Simulation summary

Formula	Symmetry	Case	Theory	Remark	Work function [eV]
(110) Heusler MnAu2Al surface	-	9.0 Å film	PW91	-	4.44
(11-20) Ag1 Al1 Cu1 surface	P3m1, trigonal	5.6 Å film	revPBE+D3(BJ)	-	4.06
BaPtSi3	I4mm	(100) surface, 6.6 Å film	PBEsol	-	3.71
Al (aluminium)	-	slab model of the (110) surface, about 10 Å thick, with Ni for the outermost Al	LDA	-	4.64
Y2C (yttrium hypocarbide)	-	slab model of the (11-20) surface, about 7 Å thick, with Sc for the outermost Y	PBEsol	-	2.88
Ga1 S1 Se1 Tl1	-	arsenic at the sulfur position (AsS) in a sheet, 25% As	rVV10	doubtful	5.80
Au5Ag	C2/m	(100) surface, 21.5 Å film	LDA	-	5.49
ε-Ag3Sn	Pmmn	(100) surface, 9.6 Å film	PBEsol	-	4.50